Calculated properties

## Hf0.25Zr0.75O2:Ge (Pca2₁, Ge on 6.25% of cation sites), cell and ions relaxed to zero stress, single Zr23Hf7Ge2O64 SQS cell, single-domain state, 1 along the long axis, 3 along P measured from the fluorite phase
DFT-LDA results
remark: not checked against measurements
e33: -1.85 C m⁻²
e31: -1.75 C m⁻²
e32: -1.83 C m⁻²
e15: -0.28 C m⁻²
e24: 0.99 C m⁻²

## reaction acac* → CH3C(O)CHC(CH2)O* + H* on Si-terminated CoSi2(111), acac: acetylacetonate
harmonic transition-state theory on rev-vdW-DF2 results
remark: this method missed its lab check on barriers
log10(k_1/s⁻¹), forward step, T = 200 °C: 6.9
log10(k_1/s⁻¹), forward step, T = 300 °C: 7.7
log10(k_1/s⁻¹), forward step, T = 400 °C: 8.3
log10 k_b (s⁻¹ per site, unit coverages) at 300 °C: 5.6